First-principles data

TiCd10Ge4S20 in I-4 by HSE06+D3 → volume 24.1 A^3/atom
CuBa4AsS3 in P63/mmc by r²SCAN → shear modulus of elasticity 29 GPa, Young's modulus of elasticity 72 GPa
(20-23)-oriented Ti4AlN3 surface in P63/mmc by r²SCAN → E_surf 2.21 J/m2
ZrMg3Li2O6 in C2/m by HSE → volume 9.6 A^3/atom
CuAl5S8 in F-43m by r2SCAN+rVV10 → magnetic moment 0.00 Bohr magnetons per atom
(130)-oriented CuYBaTe3 surface in Cmcm by r²SCAN → ionization energy 4.23 eV
NiPdP4 in P21/c by HSE → calculated band-gap energy 0.00 eV
TaTi2O3 in P-62m by r²SCAN → volume 10.7 A^3/atom
Mn2Mg5O8 in Immm by HSE (remark: the magnetic order is undecided) → maximum local magnetic moment 4.20 Bohr magnetons, saturation magnetisation μ_0M_s 0.00 T, energy by which FM order is favored over the best competing order -11 meV per magnetic atom
rhombohedral Sb2Te3 in R-3m, scheme: MBD-FI, parts: layers by HSE06 without dispersion (on r2SCAN+D4's structures) → HSE06 exfoliation energy without dispersion correction 1.7 meV/Å²
WV in Pm-3m by r²SCAN → density 13.53 g/cc, energy above the convex hull of competing phases 3 meV per atom, cohesion energy 6.40 eV per atom, electronic DOS g(EF) 0.86 per eV per atom
Al6Ba4O12Te in I-43m by G0W0@r2SCAN → calculated fundamental band gap from G₀W₀ 4.81 eV